BaPd2Al [Pmmn] by MS-PBEl (remark: doubtful: it includes the strain energy of another functional's geometry) => formation enthalpy -0.7 eV per atom